Computed values

1. TiC(100) [Fm$\bar{3}$m] on top of As$_2$Te$_3$(001) [C2/m]: r2SCAN+rVV10 smallest cross-interface atomic separation 1.94 Å, interface dipole barrier -0.07 eV
2. TaNi$_2$(110) [I4/mmm] on top of Si$_3$N$_4$(0001) [P6$_3$/m]: r2SCAN+rVV10 smallest cross-interface atomic separation 1.96 Å, interface dipole barrier -0.29 eV
3. LaPt$_2$(100) [Fd$\bar{3}$m] on top of Cu$_3$TaSe$_4$(100) [P$\bar{4}$3m]: r2SCAN+rVV10 smallest cross-interface atomic separation 2.50 Å, interface dipole barrier -1.65 eV
4. YNi$_2$(100) [Fd$\bar{3}$m] on top of Zr$_3$GeO$_8$(001) [I$\bar{4}$2m]: r2SCAN+rVV10 smallest cross-interface atomic separation 1.88 Å, interface dipole barrier -0.77 eV
5. Co(100) [Fm$\bar{3}$m] on top of B$_6$O(01$\bar{1}$2) [R$\bar{3}$m]: r2SCAN+rVV10 smallest cross-interface atomic separation 1.98 Å, interface dipole barrier -0.27 eV
6. Im-3m Nb(110) on F-43m AlP(110): r2SCAN+rVV10 smallest cross-interface atomic separation 2.43 Å, interface dipole barrier 0.19 eV
7. Cmc21 MoP2(010) on C2/m As2Te3(100): r2SCAN+rVV10 smallest cross-interface atomic separation 2.32 Å, interface dipole barrier 0.57 eV
8. Pm-3m YbHg(100) on F-43m AlP(100): r2SCAN+rVV10 smallest cross-interface atomic separation 2.68 Å, interface dipole barrier -2.44 eV
9. Fm-3m Co2FeSi(110) on F-43m AlP(110): r2SCAN+rVV10 smallest cross-interface atomic separation 2.28 Å, interface dipole barrier 0.83 eV
10. PtSi(100) [Pnma] on top of ScAlN$_2$(100) [Pmc2$_1$] [wurtzite (11-20)]: r2SCAN+rVV10 smallest cross-interface atomic separation 1.74 Å, interface dipole barrier 3.22 eV
11. Au(111) [Fm$\bar{3}$m] on top of HfO$_2$(011) [Pbca]: r2SCAN+rVV10 smallest cross-interface atomic separation 2.21 Å, interface dipole barrier 0.48 eV
12. ZrTe(10$\bar{1}$0) [P$\bar{6}$m2] on top of ZrCoBi(100) [F$\bar{4}$3m]: r2SCAN+rVV10 smallest cross-interface atomic separation 2.49 Å, interface dipole barrier 1.08 eV